Computed values

tetragonal Cu₄Zn₄Al [I4/mmm, no. 139], (100) face, slab thickness = 7.8 Å by r2SCAN => E_vac − E_F 4.2 eV
orthorhombic MgSc₃Zn [Cmcm, no. 63], (001) face, slab thickness = 9.4 Å by PBEsol => calculated VBM–CBM gap 0.0 eV